[rev-vdW-DF2] CaZr₂Ag₂ [I4/mmm]: volume = 23.6 Å³/atom
[DFT-r2SCAN] ScRbO₂ [R3̄m]: median energy of the optical transitions = 8.786 eV
[DFT-HSE06] CdMg₂SeTe₂ [C222], lattice fixed to that of CdMg₂STe₂: calculated band gap = 1.73 eV
[DFT-PBEsol] LaYMo₂N₆ [Amm2], (010)-plane biaxial strain: -2.25% (remark: doubtful): static dielectric constant = 27.7
[DFT-HSE06] SrZnIn [C2/m]: density of states within about 0.4 eV of the Fermi level = 0.420 states/eV per atom, highest zone-centre vibration of the computed cell = 158.7 cm⁻¹
[DFT-PBEsol] La₂PtPd [Fm3̄m]: volume = 23.4 Å³/atom
[PET-OMat-S (machine-learned potential)] HfZr₂Cu [P4/mmm], (001)-plane biaxial strain: +0.8%: energy relative to the unstrained cell = 1.143 meV/atom, mean in-plane stress, positive in tension = 1.144 GPa
[PBEsol+D3(BJ)+SOC] InAlPSb [P222₁]: bulk modulus = 64 GPa
[DFT-PBEsol] In₂AlNAs₂ [P3m1]: bulk modulus = 74 GPa
[DFT-HSE06] CdHg₂ZnTeS₃ [Amm2]: formation energy = -0.48 eV/atom
[r2SCAN-L] Cu₂STe [P4̄m2]: calculated band gap = 0.00 eV
[DFT-PBEsol] BaZrSb₂O₈ [P3̄m1]: volume = 17.8 Å³/atom